First-principles data

1. bare NiAl(110), ordered monolayer of the phosphonic acid C11H23O3P (R-PO(OH)2 → RPO3H* + ½ H2, R = undec-10-enyl), 3.46 molecules per nm², 2 per cell: BEEF-vdW on rev-vdW-DF2 geometries (remark: this kind of calculation missed its lab check; such changes were mostly too negative) change in work function on coating -1.36 eV
2. bare TiN(100), ordered monolayer of the thiol C7H8S (R-SH → RS* + ½ H2, R = benzyl), 3.2 molecules per nm², 2 per cell: rev-vdW-DF2 (remark: this kind of calculation missed its lab check; such changes were mostly too negative) change in work function on coating 0.95 eV
3. H-terminated (111) face of diamond, one H on every top C atom, ordered monolayer of the alkyne C10H18 (C-H* + R-C≡CH → C-CH=CHR*, R = octyl), 3.65 molecules per nm², 1 per cell: r2SCAN+rVV10 on rev-vdW-DF2 geometries (remark: this kind of calculation missed its lab check; such changes were mostly too negative) change in work function on coating (the step in the vacuum level, with no band bending) -0.40 eV
4. Al(111) (clean surface), ordered monolayer of the carboxylic acid C7HF5O2 (R-COOH → RCOO* + ½ H2, R = pentafluorophenyl), 3.63 molecules per nm², 2 per cell: rev-vdW-DF2 (remark: this kind of calculation missed its lab check; such changes were mostly too negative; a thicker slab binds a little more weakly) change in work function on coating 0.11 eV
5. bare GaN(10-10), ordered monolayer of the carboxylic acid C5H10O2 (R-COOH → RCOO* + H*, R = butyl, H* on a surface anion), 2.43 molecules per nm², 2 per cell: BEEF-vdW on rev-vdW-DF2 geometries (remark: this kind of calculation missed its lab check; such changes were mostly too negative) change in work function on coating (the step in the vacuum level, with no band bending) -1.28 eV
6. clean monoclinic ZrO2(-111), ordered monolayer of the thiol C11H22S (R-SH → RS* + H*, R = undec-10-enyl, H* on a surface anion), 2.25 molecules per nm², 1 per cell: r2SCAN+rVV10 on rev-vdW-DF2 geometries (remark: this kind of calculation missed its lab check; such changes were mostly too negative) change in work function on coating (the step in the vacuum level, with no band bending) -0.63 eV
7. bare Ir(111), ordered monolayer of the amine C6H7N (R-NH2 → RNH2*, R = phenyl), 5.24 molecules per nm², 2 per cell: BEEF-vdW on rev-vdW-DF2 geometries (remark: this kind of calculation missed its lab check; such changes were mostly too negative; not every molecule is bonded to the surface) change in work function on coating -2.12 eV
8. clean wz-ZnO(10-10) surface, ordered monolayer of the phosphonic acid C10H6F17O3P (R-PO(OH)2 → RPO3H* + H*, R = 1H,1H,2H,2H-perfluorodecyl, H* on a surface anion), 2.98 molecules per nm², 1 per cell: r2SCAN+rVV10 on rev-vdW-DF2 geometries (remark: this kind of calculation missed its lab check; such changes were mostly too negative) change in work function on coating (the step in the vacuum level, with no band bending) 1.26 eV
9. uncovered (110) surface of SnO2 with the rutile structure, ordered monolayer of the phosphonic acid C2H7O3P (R-PO(OH)2 → RPO3H* + H*, R = ethyl, H* on a surface anion), 3.11 molecules per nm², 2 per cell: rev-vdW-DF2 (remark: this kind of calculation missed its lab check; sensitive to the slab's thickness; such changes were mostly too negative; a proton has passed between the heads, so the equation gives their average form) change in work function on coating (the step in the vacuum level, with no band bending) -1.56 eV
10. bare Rh(111), ordered monolayer of the carboxylic acid C12H24O3 (R-COOH → RCOO* + ½ H2, R = 11-hydroxyundecyl), 4.6 molecules per nm², 2 per cell: optB88-vdW on rev-vdW-DF2 geometries (remark: this kind of calculation missed its lab check; such changes were mostly too negative; noisy by about 0.05 eV) change in work function on coating -2.14 eV
11. 4H-SiC(0001):OH, with a 1:1 ratio of OH to top-layer Si atoms, ordered monolayer of the silanetriol C11H26O4Si (O-H* + R-Si(OH)3 → O-Si(OH)2R* + H2O, R = 11-hydroxyundecyl), 4.07 molecules per nm², 1 per cell: BEEF-vdW on rev-vdW-DF2 geometries (remark: this kind of calculation missed its lab check; on the hexagonally stacked one of this polytype's two terraces; such changes were mostly too negative; the silanes aren't cross-linked; the uncoated slab has two close forms, which differ in work function) change in work function on coating (the step in the vacuum level, with no band bending) 0.72 eV
12. Cu(100) (clean surface), ordered monolayer of the alcohol C4H10O (R-OH → RO* + ½ H2, R = butyl), 5.26 molecules per nm², 2 per cell: optB88-vdW on rev-vdW-DF2 geometries (remark: this kind of calculation missed its lab check; such changes were mostly too negative; noisy by about 0.05 eV) change in work function on coating -1.25 eV